Relaxed structures from a DFT study of S substituting for Al at the coincidence interface of Al-terminated θ-CuAl2(001) with N-terminated WC-type TaN(0001)

They can include metastable forms and reference structures, such as a clean host or a free molecule. Learned potentials proposed many of the starting structures, and made any amorphous part.

A periodic cell (Al69Cu35N60STa45), relaxed in r2SCAN with the first 48 atoms held:
210
Lattice="6.0007 6.0007 0 -12.0015 6.0007 0 1.5852 -1.3009 23.6396" pbc="T T T"
Al -7.888 7.92 0.048
Al -6.101 5.564 0.121
Cu -2.649 1.955 0.207
Cu -4.348 3.861 0.344
Cu -5.014 10.534 0.313
Cu 1.982 3.506 0.373
Ta 2.414 3.296 19.545
Ta -8.792 6.501 19.523
Ta 0.441 1.294 19.583
Ta -2.379 2.1 19.61
Ta -5.167 2.895 19.628
Ta -8.007 3.704 19.608
Ta -0.363 4.107 19.622
Ta 4.445 5.267 19.611
Ta -6.003 5.741 19.588
Ta 1.62 6.073 19.624
Ta -3.972 7.672 19.572
Ta -6.811 8.509 19.629
Ta -4.737 10.483 19.587
Ta -3.17 4.881 19.679
Ta -1.151 6.881 19.659
N 3.539 2.09 20.931
N -4.884 4.519 20.934
N -5.588 7.357 20.91
N 1.65 0.088 20.95
N -1.157 0.886 21.026
N -3.944 1.644 20.988
N 0.851 2.896 20.973
N -1.916 3.66 20.967
N 5.71 4.121 21.015
N 2.834 4.846 21.013
N -7.643 5.353 20.952
N 0.045 5.705 20.963
N -2.757 6.54 20.968
N -3.585 9.213 20.992
N -0.752 8.518 21.182
Al 0.135 -0.305 21.998
Al -0.708 2.571 22.012
Al -6.489 4.3 21.966
Al 3.184 6.413 22.008
Al -2.411 8.03 22.04
Al -5.239 8.851 21.987
Al 2.431 3.262 22.124
Cu -4.394 6.072 22.137
Al -8.789 6.513 22.086
Al 0.871 7.958 22.419
Cu -2.256 4.601 22.759
Al 0.235 5.35 22.809
Cu -0.273 2.59 0.207
Cu 0.599 7.694 0.605
Cu 4.337 4.418 0.695
Cu -1.959 4.685 0.661
Cu -8.534 5.209 0.701
Cu -5.384 7.995 0.722
Al -10.399 6.842 1.036
Al 2.292 5.907 1.415
Al -3.257 8.953 1.628
Al -3.902 6.056 1.687
Al -1.095 0.753 1.849
Al -1.286 6.961 2.022
Al 0.162 4.23 2.122
Al -5.972 3.81 2.208
Al -3.093 2.767 2.311
Al -7.171 6.759 2.297
Al -8.92 8.771 2.413
Al -5.971 9.903 2.413
Cu 0.823 1.917 3.101
Cu -8.106 4.641 3.107
Cu -2.114 4.872 3.11
Cu 0.846 7.635 3.132
Cu 3.923 4.862 3.235
Cu -5.077 7.72 3.154
Al -1.171 2.771 4.332
Al -9.229 6.732 4.259
Al -4.259 3.857 4.413
Al 5.942 5.805 4.412
Al -3.089 6.84 4.367
Al 2.883 6.795 4.35
Al -4.129 9.805 4.369
Al -6.093 5.695 4.474
Al -0.097 5.748 4.5
Al -7.251 8.667 4.51
Al -1.181 8.696 4.457
Al 1.804 3.858 4.587
Cu -8.168 4.798 5.518
Cu -2.167 4.817 5.5
Cu -5.119 7.78 5.532
Cu 0.849 7.763 5.644
Cu 0.82 1.781 5.72
Cu 3.906 4.818 5.747
Al -1.4 1.044 6.543
Al -3.217 2.938 6.626
Al -0.19 3.873 6.733
Al -4.2 5.737 6.686
Al -10.145 5.756 6.667
Al -6.094 9.75 6.665
Al -6.18 3.831 6.76
Al 1.823 5.702 6.788
Al -7.176 6.84 6.768
Al -1.226 6.809 6.8
Al -3.106 8.776 6.758
Al 2.924 2.745 6.869
Cu -8.24 4.8 7.968
Cu -2.125 4.774 7.996
Cu -5.075 7.812 7.961
Al 0.945 7.766 8.247
Al 0.687 1.831 8.293
Al 3.992 4.953 8.381
Cu -4.36 4.055 8.701
Al -4.94 10.376 8.882
Al -2.333 2.299 9.011
Al -6.145 5.787 9.09
Al -3.342 6.524 9.12
Al -8.816 6.862 9.064
Cu -6.746 3.218 9.207
Cu -6.99 8.667 9.198
Cu 2.431 3.255 9.339
Cu -0.212 3.934 9.308
Cu 1.865 5.849 9.325
Cu -0.859 6.537 9.326
Cu -3.186 8.959 9.341
S -0.24 0.098 9.586
Al -9.225 4.908 11.241
Al 2.035 1.632 11.329
Al -0.887 2.542 11.342
Al 4.083 3.663 11.294
Al 1.256 4.458 11.261
Al -1.519 5.217 11.279
Al 3.18 6.607 11.321
Al -7.17 6.898 11.274
Al 0.51 7.239 11.262
Al -2.242 7.986 11.256
Al -5.194 8.953 11.255
Al -6.308 4.098 11.351
Al -4.381 6.019 11.379
N 0.835 2.854 12.313
N 2.865 4.87 12.312
N -7.583 5.268 12.313
N -5.549 7.304 12.302
N -3.55 9.269 12.346
N -1.258 0.972 12.378
N -1.926 3.734 12.417
N -4.822 4.533 12.425
N 0.056 5.667 12.387
N -10.301 6.083 12.385
N -2.741 6.47 12.364
N 1.989 7.642 12.411
N -8.355 8.069 12.353
N -0.74 8.462 12.354
N -6.375 10.017 12.383
Ta 0.414 1.265 13.756
Ta -2.401 2.117 13.794
Ta -5.155 2.887 13.794
Ta 2.437 3.28 13.804
Ta -0.357 4.085 13.832
Ta -3.168 4.874 13.798
Ta 4.45 5.299 13.753
Ta -5.977 5.693 13.824
Ta 1.637 6.074 13.828
Ta -8.765 6.477 13.812
Ta -1.158 6.879 13.837
Ta -3.96 7.693 13.81
Ta -6.763 8.483 13.813
Ta -1.974 9.68 13.809
Ta -4.783 10.5 13.761
N 1.621 0.085 15.223
N -1.179 0.893 15.224
N 3.626 2.095 15.243
N 0.828 2.876 15.237
N 5.63 4.093 15.227
N 2.843 4.889 15.238
N -3.572 9.291 15.242
N -3.98 1.689 15.257
N -1.973 3.699 15.259
N -4.773 4.491 15.252
N -7.574 5.277 15.25
N 0.028 5.693 15.273
N -2.769 6.485 15.261
N -5.563 7.294 15.252
N -0.767 8.489 15.258
Ta 0.423 1.286 16.677
Ta -2.372 2.09 16.706
Ta -5.17 2.889 16.717
Ta 2.429 3.291 16.681
Ta -7.966 3.681 16.703
Ta -0.371 4.088 16.715
Ta -3.17 4.887 16.725
Ta 4.433 5.291 16.686
Ta -5.969 5.688 16.704
Ta 1.633 6.09 16.715
Ta -8.773 6.486 16.677
Ta -1.167 6.888 16.729
Ta -3.966 7.683 16.7
Ta -6.77 8.493 16.697
Ta -4.771 10.486 16.682
N 1.614 0.092 18.102
N -1.174 0.888 18.122
N -3.976 1.697 18.149
N 3.623 2.1 18.102
N 0.822 2.886 18.112
N 5.629 4.094 18.128
N 2.839 4.897 18.124
N -7.579 5.292 18.117
N -5.588 7.307 18.118
N -3.571 9.29 18.12
N -1.98 3.695 18.156
N -4.776 4.495 18.156
N 0.027 5.698 18.152
N -2.763 6.476 18.157
N -0.771 8.497 18.154

A periodic cell (Al69Cu35N60STa45), relaxed in r2SCAN with the first 48 atoms held:
210
Lattice="6.0007 6.0007 0 -12.0015 6.0007 0 1.5852 -1.3009 23.6396" pbc="T T T"
Al -7.888 7.92 0.048
Al -6.101 5.564 0.121
Cu -2.649 1.955 0.207
Cu -4.348 3.861 0.344
Cu -5.014 10.534 0.313
Cu 1.982 3.506 0.373
Ta 2.414 3.296 19.545
Ta -8.792 6.501 19.523
Ta 0.441 1.294 19.583
Ta -2.379 2.1 19.61
Ta -5.167 2.895 19.628
Ta -8.007 3.704 19.608
Ta -0.363 4.107 19.622
Ta 4.445 5.267 19.611
Ta -6.003 5.741 19.588
Ta 1.62 6.073 19.624
Ta -3.972 7.672 19.572
Ta -6.811 8.509 19.629
Ta -4.737 10.483 19.587
Ta -3.17 4.881 19.679
Ta -1.151 6.881 19.659
N 3.539 2.09 20.931
N -4.884 4.519 20.934
N -5.588 7.357 20.91
N 1.65 0.088 20.95
N -1.157 0.886 21.026
N -3.944 1.644 20.988
N 0.851 2.896 20.973
N -1.916 3.66 20.967
N 5.71 4.121 21.015
N 2.834 4.846 21.013
N -7.643 5.353 20.952
N 0.045 5.705 20.963
N -2.757 6.54 20.968
N -3.585 9.213 20.992
N -0.752 8.518 21.182
Al 0.135 -0.305 21.998
Al -0.708 2.571 22.012
Al -6.489 4.3 21.966
Al 3.184 6.413 22.008
Al -2.411 8.03 22.04
Al -5.239 8.851 21.987
Al 2.431 3.262 22.124
Cu -4.394 6.072 22.137
Al -8.789 6.513 22.086
Al 0.871 7.958 22.419
Cu -2.256 4.601 22.759
Al 0.235 5.35 22.809
Cu -0.272 2.625 0.248
Cu 0.557 7.709 0.6
Cu 4.322 4.412 0.669
Cu -1.997 4.709 0.669
Cu -8.524 5.159 0.69
Cu -5.406 7.998 0.73
Al -10.361 6.832 1.012
Al 2.278 5.941 1.352
Al -1.08 0.72 1.745
Al -3.952 6.06 1.719
Al -3.304 8.945 1.654
Al -1.34 6.974 2.033
Al 0.112 4.353 2.103
Al -6.005 3.823 2.216
Al -3.124 2.759 2.318
Al -7.197 6.747 2.284
Al -8.902 8.77 2.39
Al -6.004 9.92 2.402
Cu 0.775 1.993 2.991
Cu -8.162 4.646 3.106
Cu -2.177 4.895 3.136
Cu 0.79 7.634 3.142
Cu 3.868 4.913 3.156
Cu -5.131 7.732 3.186
Al -9.255 6.78 4.234
Al -1.232 2.806 4.342
Al -4.297 3.851 4.43
Al 5.867 5.84 4.381
Al 2.842 6.83 4.391
Al -3.163 6.851 4.421
Al -4.201 9.825 4.383
Al 1.745 3.947 4.492
Al -6.142 5.704 4.472
Al -7.308 8.724 4.51
Al -1.242 8.708 4.456
Al -0.171 5.764 4.559
Cu 0.742 1.843 5.517
Cu -8.254 4.822 5.502
Cu -2.232 4.826 5.545
Cu 3.819 4.84 5.639
Cu -5.214 7.82 5.583
Cu 0.778 7.778 5.667
Al -3.163 2.827 6.584
Al -7.351 6.883 6.637
Al -6.056 10.009 6.561
Al -1.274 0.914 6.722
Al -6.275 3.846 6.747
Al -4.298 5.751 6.712
Al -10.219 5.968 6.678
Al 2.596 2.817 6.797
Al -0.212 3.751 6.817
Al -1.341 6.846 6.819
Al -3.208 8.857 6.808
Al 1.859 5.691 6.856
Cu -2.169 4.774 8.019
Cu -8.3 4.901 7.968
Cu -5.233 7.96 8.004
Al 0.859 7.795 8.209
Cu -7.506 9.031 8.257
Cu -4.391 4.042 8.688
Al 0.395 1.514 8.918
Al 4.114 5.345 8.946
Al -4.98 10.734 8.881
Al -2.362 2.295 9.014
Al -6.166 5.649 8.972
Al -8.934 6.97 9.013
Al -3.403 6.596 9.109
Cu -6.855 3.264 9.238
Cu 2.252 3.379 9.28
Cu -0.273 3.963 9.33
Cu 1.686 5.9 9.346
Cu -0.943 6.6 9.345
Cu -3.33 9.066 9.352
S -6.66 7.731 9.888
Al -9.087 4.927 11.203
Al 5.978 5.724 11.192
Al -2.245 7.992 11.239
Al 2.059 1.702 11.311
Al -0.82 2.548 11.307
Al 3.969 3.633 11.253
Al 1.237 4.471 11.291
Al -1.516 5.205 11.291
Al 3.159 6.538 11.283
Al 0.511 7.227 11.28
Al -5.094 8.812 11.307
Al -6.334 4.116 11.408
Al -4.387 6.059 11.437
N -6.359 10.062 12.219
N -1.178 0.887 12.303
N -10.38 6.065 12.284
N -0.722 8.443 12.346
N 3.574 2.145 12.409
N 0.831 2.869 12.361
N -1.906 3.701 12.418
N -4.802 4.524 12.415
N 2.845 4.881 12.364
N -7.582 5.217 12.364
N 0.054 5.663 12.401
N -2.716 6.458 12.365
N -5.449 7.299 12.44
N 2.019 7.624 12.405
N -3.531 9.28 12.363
Ta -8.75 6.486 13.748
Ta 0.427 1.276 13.8
Ta -2.383 2.099 13.782
Ta -5.139 2.883 13.792
Ta 2.436 3.285 13.823
Ta -0.356 4.078 13.844
Ta -3.158 4.86 13.8
Ta 4.439 5.283 13.792
Ta -5.98 5.708 13.795
Ta 1.643 6.075 13.839
Ta -1.146 6.872 13.84
Ta -3.931 7.686 13.842
Ta -6.762 8.468 13.75
Ta -1.96 9.675 13.813
Ta -4.763 10.485 13.776
N 1.634 0.083 15.217
N -1.174 0.887 15.237
N 3.639 2.086 15.219
N 5.635 4.082 15.221
N -7.573 5.285 15.233
N -5.561 7.296 15.242
N -3.965 1.689 15.255
N 0.828 2.875 15.255
N -1.97 3.684 15.258
N -4.767 4.489 15.251
N 2.846 4.891 15.255
N 0.034 5.689 15.283
N -2.756 6.473 15.271
N -0.753 8.485 15.262
N -3.568 9.298 15.253
Ta 0.429 1.281 16.687
Ta -2.367 2.086 16.708
Ta -5.165 2.889 16.715
Ta 2.435 3.287 16.688
Ta -7.961 3.683 16.702
Ta -0.369 4.085 16.721
Ta -3.167 4.883 16.725
Ta 4.44 5.286 16.696
Ta -5.966 5.688 16.694
Ta 1.637 6.089 16.721
Ta -8.768 6.484 16.662
Ta -1.162 6.886 16.732
Ta -3.961 7.681 16.706
Ta -6.765 8.489 16.683
Ta -4.767 10.485 16.682
N 1.619 0.09 18.101
N -1.172 0.886 18.126
N 3.628 2.097 18.097
N 0.824 2.885 18.115
N 5.631 4.09 18.128
N 2.841 4.895 18.128
N -7.577 5.293 18.113
N -5.588 7.306 18.115
N -3.568 9.29 18.122
N -3.974 1.697 18.15
N -1.979 3.693 18.157
N -4.775 4.495 18.156
N 0.029 5.697 18.155
N -2.761 6.474 18.16
N -0.768 8.497 18.154

A periodic cell (Al69Cu35N60STa45), relaxed in r2SCAN with the first 48 atoms held:
210
Lattice="6.0007 6.0007 0 -12.0015 6.0007 0 1.5852 -1.3009 23.6396" pbc="T T T"
Al -7.888 7.92 0.048
Al -6.101 5.564 0.121
Cu -2.649 1.955 0.207
Cu -4.348 3.861 0.344
Cu -5.014 10.534 0.313
Cu 1.982 3.506 0.373
Ta 2.414 3.296 19.545
Ta -8.792 6.501 19.523
Ta 0.441 1.294 19.583
Ta -2.379 2.1 19.61
Ta -5.167 2.895 19.628
Ta -8.007 3.704 19.608
Ta -0.363 4.107 19.622
Ta 4.445 5.267 19.611
Ta -6.003 5.741 19.588
Ta 1.62 6.073 19.624
Ta -3.972 7.672 19.572
Ta -6.811 8.509 19.629
Ta -4.737 10.483 19.587
Ta -3.17 4.881 19.679
Ta -1.151 6.881 19.659
N 3.539 2.09 20.931
N -4.884 4.519 20.934
N -5.588 7.357 20.91
N 1.65 0.088 20.95
N -1.157 0.886 21.026
N -3.944 1.644 20.988
N 0.851 2.896 20.973
N -1.916 3.66 20.967
N 5.71 4.121 21.015
N 2.834 4.846 21.013
N -7.643 5.353 20.952
N 0.045 5.705 20.963
N -2.757 6.54 20.968
N -3.585 9.213 20.992
N -0.752 8.518 21.182
Al 0.135 -0.305 21.998
Al -0.708 2.571 22.012
Al -6.489 4.3 21.966
Al 3.184 6.413 22.008
Al -2.411 8.03 22.04
Al -5.239 8.851 21.987
Al 2.431 3.262 22.124
Cu -4.394 6.072 22.137
Al -8.789 6.513 22.086
Al 0.871 7.958 22.419
Cu -2.256 4.601 22.759
Al 0.235 5.35 22.809
Cu -0.259 2.584 0.238
Cu 0.574 7.7 0.606
Cu 4.323 4.391 0.686
Cu -1.963 4.674 0.66
Cu -8.523 5.149 0.693
Cu -5.395 7.978 0.734
Al -10.362 6.819 1.011
Al 2.279 5.916 1.365
Al -3.915 6.034 1.698
Al -3.278 8.921 1.651
Al -1.074 0.69 1.761
Al -1.301 6.924 2.04
Al 0.145 4.247 2.139
Al -5.979 3.77 2.215
Al -3.113 2.715 2.328
Al -7.188 6.72 2.296
Al -8.911 8.726 2.406
Al -6.003 9.871 2.412
Cu 0.793 1.897 3.035
Cu -8.129 4.603 3.108
Cu -2.149 4.834 3.109
Cu 0.834 7.56 3.15
Cu 3.876 4.854 3.172
Cu -5.102 7.692 3.171
Al -9.273 6.698 4.241
Al -1.185 2.724 4.342
Al -4.291 3.784 4.434
Al 5.873 5.769 4.396
Al -3.114 6.795 4.38
Al 2.877 6.754 4.438
Al -4.181 9.797 4.373
Al 1.75 3.818 4.537
Al -6.117 5.647 4.479
Al -0.13 5.679 4.542
Al -1.213 8.657 4.455
Al -7.302 8.635 4.55
Cu -8.215 4.78 5.514
Cu -2.203 4.752 5.506
Cu -5.167 7.771 5.536
Cu 0.796 1.725 5.607
Cu 3.825 4.744 5.638
Cu 0.803 7.695 5.651
Al -3.126 2.746 6.561
Al -10.245 5.747 6.648
Al -1.214 0.795 6.744
Al -6.251 3.794 6.749
Al -4.253 5.683 6.657
Al -3.163 8.766 6.704
Al 2.784 2.722 6.845
Al -0.2 3.656 6.769
Al -1.293 6.741 6.802
Al -7.214 6.809 6.764
Al -6.264 9.766 6.801
Al 1.855 5.529 6.884
Cu -2.13 4.638 7.975
Cu -8.339 4.787 7.984
Cu -5.101 7.786 7.962
Al 0.903 7.703 8.18
Cu -4.4 3.978 8.603
Al 4.205 5.168 8.87
Al -4.915 10.421 8.934
Al -2.362 2.196 9.003
Al -8.919 6.877 9.018
Al -6.159 5.732 9.075
Al -3.407 6.358 9.102
Cu -6.747 3.238 9.206
Cu -7.016 8.649 9.177
Cu -3.161 8.786 9.217
Cu 2.443 3.374 9.269
Cu -0.205 4.056 9.305
Cu 1.775 5.848 9.344
Cu -0.981 6.628 9.317
S 0.611 1.363 9.555
Al 4.017 3.7 11.233
Al -9.168 4.88 11.153
Al 5.997 5.679 11.199
Al -7.188 6.921 11.223
Al 0.527 7.241 11.234
Al -2.231 7.978 11.227
Al -5.165 8.897 11.178
Al 2.063 1.735 11.33
Al -0.856 2.591 11.269
Al -6.302 4.103 11.345
Al 1.254 4.487 11.285
Al -1.518 5.221 11.264
Al 3.182 6.56 11.259
Al -4.387 6.027 11.386
N -1.158 0.903 12.272
N -7.594 5.29 12.302
N -10.375 6.089 12.293
N -5.563 7.318 12.302
N -0.738 8.47 12.349
N -3.561 9.29 12.312
N -6.367 10.095 12.317
N 0.843 2.887 12.353
N -1.912 3.726 12.411
N -4.822 4.539 12.421
N 2.861 4.881 12.366
N 0.053 5.682 12.392
N -2.745 6.48 12.362
N 2.019 7.636 12.395
N -8.348 8.094 12.358
Ta 0.426 1.295 13.789
Ta -2.384 2.114 13.769
Ta -5.147 2.891 13.783
Ta 2.443 3.293 13.82
Ta -0.356 4.094 13.833
Ta -3.165 4.878 13.791
Ta 4.437 5.302 13.798
Ta -5.982 5.704 13.814
Ta 1.642 6.088 13.828
Ta -8.773 6.485 13.792
Ta -1.157 6.888 13.828
Ta -3.961 7.702 13.798
Ta -6.76 8.5 13.798
Ta -1.972 9.689 13.793
Ta -4.767 10.497 13.779
N 1.625 0.092 15.221
N -1.175 0.902 15.231
N -3.969 1.7 15.243
N 3.636 2.094 15.23
N 0.831 2.889 15.242
N -1.974 3.698 15.246
N 5.634 4.099 15.229
N -4.773 4.498 15.24
N 2.842 4.898 15.247
N -7.579 5.289 15.233
N -2.77 6.492 15.249
N -5.567 7.305 15.237
N -0.765 8.498 15.246
N -3.569 9.296 15.229
N 0.029 5.702 15.27
Ta 0.426 1.292 16.686
Ta -2.37 2.095 16.702
Ta -5.17 2.895 16.711
Ta 2.432 3.295 16.688
Ta -7.964 3.686 16.697
Ta -0.372 4.095 16.715
Ta -3.17 4.892 16.719
Ta 4.436 5.297 16.698
Ta -5.968 5.693 16.698
Ta 1.633 6.098 16.716
Ta -8.771 6.49 16.673
Ta -1.167 6.894 16.724
Ta -3.965 7.687 16.695
Ta -6.767 8.496 16.695
Ta -4.769 10.49 16.686
N 1.616 0.094 18.1
N -1.174 0.893 18.123
N -3.975 1.701 18.145
N 3.625 2.101 18.099
N 0.822 2.89 18.112
N 5.631 4.096 18.127
N 2.838 4.9 18.125
N -7.579 5.294 18.111
N -5.588 7.309 18.113
N -0.771 8.5 18.148
N -3.569 9.292 18.116
N -1.98 3.698 18.152
N -4.776 4.498 18.151
N 0.027 5.701 18.15
N -2.764 6.479 18.152

A periodic cell (Al69Cu35N60STa45), relaxed in r2SCAN with the first 48 atoms held:
210
Lattice="6.0007 6.0007 0 -12.0015 6.0007 0 1.5852 -1.3009 23.6396" pbc="T T T"
Al -7.888 7.92 0.048
Al -6.101 5.564 0.121
Cu -2.649 1.955 0.207
Cu -4.348 3.861 0.344
Cu -5.014 10.534 0.313
Cu 1.982 3.506 0.373
Ta 2.414 3.296 19.545
Ta -8.792 6.501 19.523
Ta 0.441 1.294 19.583
Ta -2.379 2.1 19.61
Ta -5.167 2.895 19.628
Ta -8.007 3.704 19.608
Ta -0.363 4.107 19.622
Ta 4.445 5.267 19.611
Ta -6.003 5.741 19.588
Ta 1.62 6.073 19.624
Ta -3.972 7.672 19.572
Ta -6.811 8.509 19.629
Ta -4.737 10.483 19.587
Ta -3.17 4.881 19.679
Ta -1.151 6.881 19.659
N 3.539 2.09 20.931
N -4.884 4.519 20.934
N -5.588 7.357 20.91
N 1.65 0.088 20.95
N -1.157 0.886 21.026
N -3.944 1.644 20.988
N 0.851 2.896 20.973
N -1.916 3.66 20.967
N 5.71 4.121 21.015
N 2.834 4.846 21.013
N -7.643 5.353 20.952
N 0.045 5.705 20.963
N -2.757 6.54 20.968
N -3.585 9.213 20.992
N -0.752 8.518 21.182
Al 0.135 -0.305 21.998
Al -0.708 2.571 22.012
Al -6.489 4.3 21.966
Al 3.184 6.413 22.008
Al -2.411 8.03 22.04
Al -5.239 8.851 21.987
Al 2.431 3.262 22.124
Cu -4.394 6.072 22.137
Al -8.789 6.513 22.086
Al 0.871 7.958 22.419
Cu -2.256 4.601 22.759
Al 0.235 5.35 22.809
Cu -0.271 2.6 0.24
Cu 0.568 7.7 0.577
Cu 4.338 4.412 0.686
Cu -1.979 4.706 0.663
Cu -8.517 5.185 0.702
Cu -5.379 7.992 0.731
Al -10.367 6.835 1.018
Al 2.306 5.935 1.439
Al -3.928 6.045 1.714
Al -3.278 8.963 1.666
Al -1.063 0.725 1.794
Al -1.312 6.986 2.02
Al 0.15 4.319 2.083
Al -6.002 3.825 2.19
Al -3.052 2.791 2.309
Al -7.154 6.766 2.295
Al -8.871 8.782 2.398
Al -5.973 9.898 2.415
Cu 0.829 1.979 3.017
Cu -8.118 4.667 3.116
Cu -2.117 4.897 3.124
Cu 0.849 7.655 3.073
Cu 3.943 4.879 3.222
Cu -5.077 7.729 3.182
Al -1.14 2.798 4.349
Al -9.216 6.755 4.251
Al 2.937 6.84 4.294
Al -4.252 3.9 4.39
Al 5.955 5.833 4.395
Al -3.096 6.849 4.403
Al -1.203 8.726 4.432
Al -4.141 9.825 4.39
Al 1.834 3.917 4.505
Al -6.108 5.716 4.492
Al -0.116 5.772 4.483
Al -7.266 8.697 4.553
Cu -8.193 4.824 5.525
Cu -2.147 4.817 5.524
Cu 0.879 1.843 5.557
Cu -5.136 7.804 5.563
Cu 0.823 7.814 5.561
Cu 3.918 4.848 5.741
Al -3.122 2.787 6.488
Al 1.785 5.746 6.547
Al -1.133 0.972 6.657
Al -6.193 3.838 6.736
Al -4.208 5.744 6.697
Al -10.189 5.868 6.722
Al -6.067 9.81 6.707
Al -0.109 3.774 6.846
Al -7.194 6.874 6.781
Al -1.258 6.855 6.782
Al -3.146 8.816 6.776
Al 2.805 2.738 6.876
Cu -8.223 4.819 7.951
Cu -2.093 4.797 7.98
Cu -5.114 7.849 8.017
Al 0.96 7.724 8.17
Al 3.91 4.913 8.31
Cu -4.335 3.996 8.596
Al -2.148 2.43 8.799
Al 0.524 1.44 8.896
Cu 1.426 5.485 8.988
Al -5.077 10.648 8.982
Al -6.102 5.73 9.079
Al -3.325 6.549 9.108
Al -8.791 6.86 9.056
Cu -6.746 3.199 9.191
Cu -7.033 8.82 9.2
Cu 2.358 3.167 9.327
Cu -0.851 6.587 9.347
Cu -3.265 9.037 9.321
Cu -0.287 3.831 9.399
S 3.37 6.494 9.915
Al -9.168 4.872 11.189
Al -7.174 6.906 11.244
Al -2.245 7.991 11.225
Al -5.177 8.914 11.17
Al -0.035 -0.205 11.287
Al 2.016 1.695 11.317
Al 3.95 3.688 11.293
Al -6.307 4.101 11.347
Al 1.279 4.446 11.319
Al -1.52 5.197 11.266
Al 0.564 7.289 11.312
Al -0.871 2.48 11.382
Al -4.386 6.024 11.369
N -7.592 5.278 12.308
N -10.36 6.072 12.315
N -5.564 7.323 12.288
N -8.358 8.059 12.349
N -0.759 8.474 12.35
N -3.573 9.285 12.343
N -6.381 10.11 12.265
N -1.098 0.905 12.425
N 0.834 2.859 12.379
N -1.925 3.711 12.403
N -4.831 4.544 12.421
N 2.818 4.793 12.411
N 0.057 5.669 12.352
N -2.748 6.473 12.351
N 1.956 7.692 12.475
Ta -2.409 2.084 13.741
Ta 0.432 1.286 13.838
Ta -5.165 2.892 13.801
Ta 2.433 3.269 13.835
Ta -0.368 4.086 13.835
Ta -3.172 4.868 13.79
Ta 4.407 5.309 13.77
Ta -5.985 5.703 13.816
Ta 1.645 6.084 13.793
Ta -8.772 6.476 13.802
Ta -1.165 6.88 13.826
Ta -3.968 7.697 13.799
Ta -6.768 8.499 13.793
Ta -1.981 9.684 13.803
Ta -4.778 10.49 13.787
N 1.627 0.077 15.242
N -1.184 0.892 15.242
N -3.981 1.692 15.244
N 3.639 2.084 15.24
N -1.984 3.69 15.25
N 5.625 4.095 15.233
N 2.832 4.891 15.247
N -7.58 5.283 15.244
N -5.571 7.302 15.241
N -3.576 9.29 15.237
N 0.818 2.892 15.269
N -4.776 4.501 15.252
N 0.025 5.697 15.268
N -2.775 6.487 15.251
N -0.778 8.491 15.259
Ta 0.42 1.287 16.697
Ta -2.377 2.091 16.697
Ta -5.174 2.891 16.714
Ta 2.428 3.292 16.693
Ta -7.968 3.681 16.702
Ta -0.379 4.092 16.714
Ta -3.173 4.888 16.719
Ta 4.43 5.292 16.693
Ta -5.97 5.69 16.7
Ta 1.628 6.093 16.707
Ta -8.773 6.485 16.679
Ta -1.17 6.888 16.723
Ta -3.968 7.683 16.697
Ta -6.77 8.493 16.694
Ta -4.774 10.485 16.689
N 1.615 0.091 18.106
N -1.179 0.889 18.126
N -3.978 1.698 18.147
N 3.625 2.099 18.102
N 0.819 2.89 18.119
N 5.627 4.094 18.13
N 2.835 4.899 18.127
N -7.579 5.292 18.115
N -5.589 7.307 18.115
N -3.571 9.289 18.12
N -1.984 3.695 18.154
N -4.778 4.497 18.155
N 0.025 5.7 18.152
N -2.765 6.477 18.155
N -0.773 8.497 18.153
